First-principles data

| compound | case | method | remark | average Cd nearest-neighbor distance [angstrom] | off-centre displacement of cadmium [angstrom] | average first-shell distance around the replaced atom in the undoped lattice [angstrom] |
|---|---|---|---|---|---|---|
| InAs (F-43m) at a substitutional Cd doping level of 5.6×10²⁰ cm⁻³ (In-site dopant fraction x = 3.12%) | periodic array of neutral dopants, at the undoped r2SCAN+rVV10 lattice, site symmetry -43m | DFT-r2SCAN | not checked against measurements | 2.622 | 0.00 | 2.634 |